- B2 Co2 Zr1 (I4/mmm): DFT-r2SCAN mean Bader basin volume (Zr) 11.7 Å³, mean Bader basin volume (Co) 10.5 Å³, mean Bader basin volume (B) 9.1 Å³
- ordered Zr3In0.5Al0.5 (Pm-3): DFT-r2SCAN mean Bader basin volume (Zr) 20.1 Å³, mean Bader basin volume (In) 28.8 Å³, mean Bader basin volume (Al) 26.0 Å³
- Ag1 Sc5 (Cm): DFT-r2SCAN mean Bader basin volume (Sc) 20.2 Å³, mean Bader basin volume (Ag) 34.6 Å³
- Be1 Ge2 Na2 O6 (Fdd2): DFT-r2SCAN mean Bader basin volume (Na) 8.5 Å³, mean Bader basin volume (Be) 1.4 Å³, mean Bader basin volume (Ge) 8.1 Å³, mean Bader basin volume (O) 17.0 Å³
- Cd2RhF8 (C2/m): DFT-r2SCAN mean Bader basin volume (Cd) 13.5 Å³, mean Bader basin volume (Rh) 10.4 Å³, mean Bader basin volume (F) 13.2 Å³
- Ga9 Ni2 Y3 (Immm): DFT-r2SCAN mean Bader basin volume (Y) 15.7 Å³, mean Bader basin volume (Ni) 15.4 Å³, mean Bader basin volume (Ga) 18.4 Å³
- As1 Ba1 Cr1 O6 (P312): r2SCAN+U mean Bader basin volume (Ba) 25.1 Å³, mean Bader basin volume (Cr) 6.3 Å³, mean Bader basin volume (As) 6.0 Å³, mean Bader basin volume (O) 14.1 Å³
- Br4 Hg2 Rb1 (P1): r2SCAN+rVV10 mean Bader basin volume (Rb) 29.3 Å³, mean Bader basin volume (Hg) 26.2 Å³, mean Bader basin volume (Br) 38.3 Å³